Calculated properties

Compound; Space group; Case; Theory; Remark; Result
trigonal BaCoV2O8; P-3; evaluated at temperature T = 300 K; r²SCAN+U; -; "lattice thermal conductivity along the a axis 3.1 W m⁻¹ K⁻¹; κL,b 3.1 W m⁻¹ K⁻¹; lattice thermal conductivity κl in the c direction 1.9 W m⁻¹ K⁻¹"
rhombohedral Ni2MnSnO6; R3; -; r²SCAN+U and HSE06; -; "maximum thickness-shear electromechanical coupling coefficient k² 1.4 %; highest transverse thin-film piezoelectric coefficient e31,f 0.56 C/m²; maximum harvesting FOM (e31,f)²/(ε_0ε_r) 2.9 GPa"
Fe2Ir; Cmcm; -; DFT-PBEsol; -; "current-weighted electron mean free path at 300 K 5.6 nm; current spin polarization (majority spin positive) 63 %"
C49 zirconium disilicide; -; -; DFT (r2SCAN); -; energy of the highest-frequency phonon mode 57 meV
marcasite-type osmium diantimonide; -; evaluated at temperature T = 300 K; DFT (r2SCAN); -; "lattice thermal conductivity along the a axis 25 W m⁻¹ K⁻¹; κL,b 27 W m⁻¹ K⁻¹; lattice thermal conductivity κl in the c direction 24 W m⁻¹ K⁻¹"
orthorhombic zinc monoarsenide; -; n-type conduction; r²SCAN + spin-orbit coupling; The undoped crystal's own electrons and holes change the coefficient by 10 μV/K or more up to 10¹⁸ per cm³ at 600 K and up to 10¹⁹ at 900 K, and the second set's often at heavier doping and lower temperature too. Those values hang on the gap, and on giving electrons and holes the same relaxation time. r2SCAN usually makes a gap too narrow. HSE06 gives these bands a gap of 0.90 eV; "300 K Seebeck coefficient when doped to 1e+18 carriers per cubic centimeter -462 μV K⁻¹; 300 K Seebeck coefficient when doped to 1e+19 carriers per cubic centimeter -268 μV K⁻¹; 300 K Seebeck coefficient when doped to 1e+20 carriers per cubic centimeter -107 μV K⁻¹; 300 K Seebeck coefficient when doped to 1e+21 carriers per cubic centimeter -31 μV K⁻¹"
orthorhombic ordered BaTe0.2Se0.8; Immm; -; r²SCAN+rVV10; -; "r.m.s. amplitude of vibration of selenium parallel to the a axis at 298 K 0.106 angstrom; b-axis RMS displacement of Se at 298 K 0.113 angstrom; u_rms,∥c(Se, 298 K) 0.108 angstrom"
hexagonal Nb3VS6; P6_322; -; DFT (r2SCAN); -; "average on-site harmonic force constant for niobium 325 N/m; average on-site harmonic force constant for vanadium 171 N/m; average on-site harmonic force constant for sulfur 193 N/m"
tetragonal Pd5SnP; P4/mmm; -; DFT (r2SCAN); -; "plasma frequency 4.6 eV; square root of the mean-square Fermi velocity 0.54 ×10⁶ m/s; ω_log 12 meV; Allen–Dynes root-mean-square phonon frequency ω2 18 meV; Eliashberg function moment 2∫ω α²F(ω) dω 120 meV²; phonon energy at which the cumulative electron-phonon coupling λ(ω) reaches half its total 12 meV"
cubic Ca6MnO8; Fm-3m; evaluated at temperature T = 600 K; r²SCAN+U; -; "ω at 50% κph accumulation (100 nm grains) 106 1/cm; ω at 90% κph accumulation (100 nm grains) 279 1/cm"
monoclinic La4CuO7; C2/m; -; DFT (r2SCAN); -; "mean linear CTE at 300 K 11.8 ×10⁻⁶ K⁻¹; average linear CTE (300–1000 K) 12.8 ×10⁻⁶ K⁻¹; coefficient of thermal expansion at 300 K in the full quasiharmonic approximation 12.7 ×10⁻⁶ K⁻¹; average Gruneisen parameter at 300 K 1.83; isochoric temperature derivative of pressure at 300 K 4.2 MPa/K; zero-point lattice expansion ΔV/V 0.65 % of volume"
tetragonal Sr2Ca2Bi2O; I4/mmm; n-type conduction; r²SCAN + spin-orbit coupling; The undoped crystal's own electrons and holes change the coefficient by 10 μV/K or more up to 10¹⁸ per cm³ at 900 K, and the second set's often at heavier doping and lower temperature too. Those values hang on the gap, and on giving electrons and holes the same relaxation time. r2SCAN usually makes a gap too narrow. HSE06 gives these bands a gap of 0.76 eV; "peak thermoelectric power factor per relaxation time at 600 K for a thermopower magnitude of 100 μV/K or more 6.8 ×10¹⁰ W/(m K² s); peak thermoelectric power factor per relaxation time at 900 K for a thermopower magnitude of 100 μV/K or more 14 ×10¹⁰ W/(m K² s)"